Calculated properties

| compound | symmetry | system | theory | remark | result |
|---|---|---|---|---|---|
| clean Mo(110) | - | reaction C2H5S* → C2H5* + S* at a full inhibitor layer of diethyl sulfide (bound by Et2S → C2H5S* + C2H5*; 2.6 per nm²), 1.54 nm² cell | transition-state theory on rev-vdW-DF2//r²SCAN+rVV10 | r2SCAN+rVV10 missed its lab check on layers' densities and losses; other bonds change too; the reference surface relaxed to a lower form | Arrhenius activation energy for the forward reaction (250 °C) 0.48 eV; log10 of the first-order rate constant of the forward reaction in s⁻¹ at 250 °C 8.8; log10 of the site-normalised forward rate (s⁻¹) at 250 °C, reverse step neglected 8.8 |
| copper (Cu) | Fm-3m | random substitution of copper by silicon, 5.8 per 100 lattice sites | LDA on PBEsol geometries | - | DOS at E_F 0.29 states/(eV atom) |
| CH3CH(CH2)CH3 ligand loss, Al(CH3CH(CH2)CH3)(CH2CHCH2)* → Al(CH2CHCH2)* + CH3CH(CH2)CH3*, on the Al/Ir-terminated (110) face of IrAl | - | - | harmonic transition-state theory on rev-vdW-DF2 | this method missed its lab check on barriers | log10(k_f/s⁻¹) at 200 °C 2.9; log10(k_f/s⁻¹) at 300 °C 4.6; log10(k_f/s⁻¹) at 400 °C 5.7; lg(k_rev/s⁻¹) at 300 °C, site-normalised, unit coverages 7.9 |
| one NH3 molecule on free-standing pristine hexagonal bilayer SiO2 | - | - | transition-state theory on HSE06-D3(BJ) on r²SCAN+rVV10 geometries | not checked against measurements; rough, by a factor of ten or more; no tunnelling | per-pore rate of crossing the membrane barrier as log₁₀(r/s⁻¹), from the free gas at 25 °C and 1 bar -11.7; per-pore rate of crossing the membrane barrier as log₁₀(r/s⁻¹), from the free gas at 400 °C and 1 bar -2.2 |
| amorphous InGaZnO4 of low density (5.53 g/cm³) | - | O atom (bonded to 2 Ga and 1 Zn; 3.44 Å from the defect) at an O vacancy (charge +2; the missing O was bonded to 1 In, 1 Ga and 1 Zn; nearest metals Ga at 2.0 Å, Zn at 2.1 Å, In at 2.3 Å, Ga at 2.6 Å and Ga at 3.3 Å) | r2SCAN | such values missed their lab check; a learned potential made the glass; includes a lasting rearrangement of the glass | C_Q(¹⁷O) 4.71 MHz; electric field gradient asymmetry parameter 0.48 |
| H-covered 4H-SiC(0001) | - | band of the bend of SiH bonded to three C (2 modes per cell) at the reacting site before the step SiH3(g) + H* → SiH4(g) (at a surface Si atom), 1.0 nm² cell | r²SCAN+rVV10 | not checked against measurements; less sure, as it couples to atoms that were held | infrared intensity per cell for polarization perpendicular to the surface 0.0 km/mol |
| reaction Si2Cl6* → 2 SiCl3* on Si-terminated hexagonal MoSi2(10-11) | - | - | rev-vdW-DF2 | this method missed its lab check; a lower path, on which other bonds change too, may exist; only an estimate, as no saddle converged | forward activation barrier from the adsorbed reactant 1.32 eV; E_TS − E(gas-phase reactant) 0.77 eV |
| OH-terminated amorphous Al2O3 (7.2 OH nm⁻²) | - | C atom (bonded to 3 H and C; C-C 1.49 Å) of intact adsorbed acetone, coverage 0.90 per nm² | PBEsol ΔSCF on r²SCAN+rVV10 geometries | one small patch, and a learned potential made the glass; the surface is metastable, as it has a lower form | binding energy E_b of the carbon 1s level with respect to the vacuum level of the surface without adsorbates (calibrated to one measured line) 291.46 eV |
| nickel monoaluminide (NiAl) | Pm-3m | step running along the [1-11] direction on the (110) facet, unreconstructed, one layer high, from the vicinal (6 5 -1) surface with terraces 12.9 Å wide | r²SCAN+rVV10 on rescaled PBEsol geometries | this method missed its lab check | step energy per repeat unit along the edge 745 meV; step formation energy β per unit length 150.5 meV/Å |
| Al(Me-amd)(C2H5)2* dissociation into Al(Me-amd)(C2H5)* and C2H5* on Al/Co-terminated CoAl(110) | - | Me-amd: N,N'-dimethylacetamidinate | harmonic transition-state theory on optB88-vdW//rev-vdW-DF2 | the same calculation in rev-vdW-DF2 missed its lab check on barriers | log10(k_f/s⁻¹) at 200 °C 7.8; log10(k_f/s⁻¹) at 300 °C 8.5; log10(k_f/s⁻¹) at 400 °C 9.0; lg(k_rev/s⁻¹) at 300 °C, site-normalised, unit coverages 4.2; log10 of the reactive sticking coefficient at 300 °C 0.0 |
| decomposition of surface-bound RuO3 to surface-bound RuO2 and O on Ru(0001) with 15.7 coadsorbed Si atoms per nm² | - | 1.02 nm² cell | harmonic transition-state theory on rev-vdW-DF2 | this method missed its lab check on clean surfaces' barriers; the barrier may be far too high, as the path may not begin at the reactant's lowest pose; the layer is metastable; only an estimate, as no saddle converged | lg(k_rev/s⁻¹) at 300 °C, site-normalised, unit coverages 0.3; log10 of the reactive sticking coefficient at 300 °C 0.0 |
| single Cu atom on freestanding 1H-MoS2 monolayer with two adjacent S column vacancies (four S atoms missing) | - | where it lands | r²SCAN+rVV10 | this method missed its lab check | distance from the sheet's mid-plane 1.86 Å |
| clean TiN(100) | - | reaction RuCp2 → C10H9Ru* + H* (by C-H scission, with the H going to the surface's N; RuCp2 = bis(cyclopentadienyl)ruthenium) at a full inhibitor layer of butanal (bound by butanal → C4H7O* + ½ H2; 5.6 per nm²), less one molecule per cell,, 1.78 nm² cell | r²SCAN+rVV10 | a spectator ligand has slipped on or left its metal; an unconfirmed saddle | Bader partial charge on the reacting Ti atom in the transition-state structure 1.91 e; Bader partial charge on the reacting N atom in the transition-state structure -1.70 e; Bader partial charge on the reacting C atom in the transition-state structure -0.46 e; Bader partial charge on the reacting H atom in the transition-state structure 0.40 e |
| AlMe2Cl adsorbed on a free monolayer of WSe2 | - | coverage 0.66 per nm², intact | r²SCAN+rVV10 | - | net atoms-in-molecules (Bader) charge on the adsorbate -0.02 e; adsorbate-induced shift of the vacuum level 0.31 eV |
| diplatinum silicide (Pt2Si) | I4/mmm | v_Pt | RPBE + dilute-defect thermodynamics with r²SCAN vibrations | the same calculation in r2SCAN missed its lab check on diffusion in compounds | log10 of the equilibrium defect concentration per lattice site at 400 °C in the stoichiometric crystal -8.1; log₁₀ of the thermal-equilibrium defect concentration per lattice site at 400 °C for an 0.2 at.% Pt excess -11.1; log₁₀ of the thermal-equilibrium defect concentration per lattice site at 400 °C for an 0.2 at.% Si excess -2.8 |
| zincblende aluminum arsenide | F-43m | Fe_Al, neutral, 5 unpaired electrons | HSE06 | - | Fe–As interatomic distance (4 closest As neighbours) 2.45 Å; Fe–As stretching force constant for the 4 nearest As neighbors 5.4 eV/Å² |
| interstitial F at the Σ3 (112)[1-10] symmetric tilt grain boundary in fluorite CoSi2 | - | 0.96 solute atoms per nm² | r2SCAN | - | minimum F-Si distance 1.88 Å; Bader partial charge on the F solute -0.96 e; change in grain boundary normal expansion with respect to the clean boundary -0.01 Å |
| PH2(ads) → PH(ads) + H(ads) on Si-terminated NiSi2(111) | - | - | harmonic transition-state theory on r²SCAN+rVV10//rev-vdW-DF2 | the same calculation in rev-vdW-DF2 missed its lab check on barriers | log10(k_f/s⁻¹) at 200 °C 3.3; log10(k_f/s⁻¹) at 300 °C 4.8; log10(k_f/s⁻¹) at 400 °C 5.9; lg(k_rev/s⁻¹) at 300 °C, site-normalised, unit coverages 3.8 |
| B2 ruthenium aluminide | Pm-3m | Ge_Al | PBEsol | not checked against measurements | isotropic elastic dipole (positive for lattice expansion) 0.0 eV |
| ordered Hf0.5Zr0.5O2 | Pc | F_O–H_i pair, polar orthorhombic phase, Hf and Zr in alternate (001) planes, charge 0, at a 3-fold site of O, C1 symmetry, local vibrational mode: the 2nd highest of 3 | RPBE at r²SCAN's lattice | - | harmonic vibrational frequency (96-site supercell, single k-point) 1198 cm^-1 |
| aqueous cleavage of the Si-N bond of Si(SiH3)(NH2)2-NHSiH3 (a cluster model of silicon-rich nitride) by HF with H3O⁺ | - | 3 further explicit waters, etchant at 1 mol/L, its parts already together, associative path | r²SCAN-D4/SMD//B3LYP-D4 | this method missed its lab check | Gibbs free energy of the reactant complex relative to the separated reactants at 25 °C -22.5 kJ mol⁻¹; ΔG(INT1, adduct) at 25 °C relative to separated reactants -93.7 kJ mol⁻¹; ΔG of TS2 vs. separated reactants (Si–O formation, 25 °C) -61.4 kJ mol⁻¹; ΔG of the second intermediate vs. separated reactants (adduct, 25 °C) -77.3 kJ mol⁻¹; Int3 adduct free energy vs. free reactants (25 °C) -70.1 kJ mol⁻¹; fourth transition-state free energy with respect to infinitely separated reactants (2 hydrogen transfers, 25 °C) -72.9 kJ mol⁻¹ |
| V_O–H complex near the Si(001)/HfO2 interface | - | 0.3 Å into the amorphous HfO2 from interface 1, the upper (001) face of Si against HfO2 | r2SCAN | one site in one model; the passivant doesn't stay bonded at the defect; its depth differs with its charge; not checked against measurements | energy released on binding a free H atom, with the defect in charge state +1 both before and after 3.61 eV |
| Si0.5Ge0.5(100)-(2×1), with one H on each dimer atom | - | band of the Ge-H stretch of GeH bonded to two Ge and Si (one mode per cell), 1.2 nm² cell | r²SCAN+rVV10 | not checked against measurements; this method's intensities are noisy on Si and Ge, and weak ones by twofold or more; one random arrangement of the alloy | infrared intensity per cell for polarization perpendicular to the surface 5.8 km/mol |
| aqueous cleavage of the Ti-N bond of Ti(NH2)3-NHTi(NH2)3 (a cluster model of a nitrogen-rich nitride of Ti) by HCl | - | 3 further explicit waters, etchant at 1 mol/L, its parts already together, direct path with no adduct | PBE0-D3(BJ)/SMD//B3LYP-D4 | this method missed its lab check; the change with temperature is unreliable; the metal has fewer neighbors than in many solids, so may react far more easily than its film; the metal may hold too few waters; ωB97M-V's barriers on metals are below measured ones; forms with a further bridge, which can be much lower, were left out | lg(k/s⁻¹) per bond from Eyring theory at 80 °C and c(preassociated etchant) = 1 mol/L 5.4 |
| CCHCHCHCCH2CH2CO* on Rh(211) | - | - | rev-vdW-DF2 | - | closest C(ads)–Rh(surf) contact 1.96 Å; closest O(ads)–Rh(surf) contact 2.13 Å; d_max(C-C) within the adsorbate 1.53 Å; C–O bond distance in the adsorbate 1.25 Å |
| the (10-11)[1-210] symmetric tilt grain boundary in hcp Zr | - | - | r²SCAN + Landauer transport | this method missed its lab check | resistance-area product 2.57 fΩ m²; average electron reflection coefficient 56.8 %; Landauer conductance divided by cross-sectional area 0.2207 ×10¹⁵ S/m² |
| gaseous Si(CF3)F⁺ | - | doublet, cation of: fluoro(trifluoromethyl)silicon | ωB97X-D3(BJ) | - | E_ZPE 0.445 eV; lowest harmonic vibrational frequency 39 cm^-1; highest harmonic frequency 1358 cm^-1 |
| Ce-doped monoclinic Hf0.5Zr0.5O2 (P21/c) with 6.25% of cation sites substituted | - | clamped to the polar phase's (111) plane at +1% biaxial strain, in its own lowest orientation, one quasi-random Hf15Zr15Ce2O64 cell | LDA | not checked against measurements | total energy relative to the ferroelectric orthorhombic (Pca2_1) film 29.2 meV per formula unit |
| amorphous indium gallium zinc oxide with an atomic ratio of In:Ga:Zn = 3:1:2 | - | In atom (neighbours O at 2.10, 2.12, 2.17 and 2.33 Å; H at 1.85 Å; nearest metal In at 3.04 Å; 1.85 Å from the defect) at an O vacancy holding one H (charge +1; as H on metal; the missing O was bonded to 1 In and 3 Zn; nearest metals Zn at 2.0 Å, In at 2.1 Å, Zn at 2.4 Å, Zn at 2.5 Å and Zn at 3.4 Å) | r2SCAN | not checked against measurements; a learned potential made the glass; without the cell's charged background, about 0.2 eV higher per unit of positive charge; with the core hole its sign may differ | initial-state In 1s core-level shift (CLS) from the mean In binding energy in the defect-free film 0.37 eV; initial-state contribution to the In 1s binding energy shift, referenced to the same atom with no defect present 0.37 eV |
| SiH2Cl* → SiH2* + Cl* on the Si/Ti-terminated C54-TiSi2(131) surface (lattice parameters a < b < c) | - | - | harmonic transition-state theory on RPBE//rev-vdW-DF2 | - | log10(k_f/s⁻¹) at 200 °C 10.2; log10(k_f/s⁻¹) at 300 °C 10.7; log10(k_f/s⁻¹) at 400 °C 11.0; lg(k_rev/s⁻¹) at 300 °C, site-normalised, unit coverages 2.8 |
| N_O in amorphous In-Ga-Zn-O (In:Ga:Zn = 2:1:1) | - | at an O site originally bonded to Ga at 1.86 Å, Ga at 1.88 Å, Zn at 2.10 Å, In at 2.14 Å | r2SCAN | a learned potential made the glass; not checked against measurements, and a related check on crystals missed; a single hole may be bound too weakly; one site in one model | effective two-electron correlation energy (U_eff) -0.34 eV |
| titanium monosilicide (TiSi) | Pnma | free-standing (001) slab, 0.75 nm thick,, 12 atomic layers, both faces Si/Ti-terminated and cut 1.13 Å above the next Si/Ti layer, 300 K, current along [010] | PBEsol on rescaled r²SCAN geometries | not checked against measurements | ballistic conductance per unit width at E − E_F = -0.2 eV 5.53 G₀/nm; ballistic conductance per unit width at E − E_F = -0.1 eV 4.75 G₀/nm; ballistic conductance per unit width at E − E_F = +0.1 eV 3.04 G₀/nm; ballistic conductance per unit width at E − E_F = +0.2 eV 3.17 G₀/nm |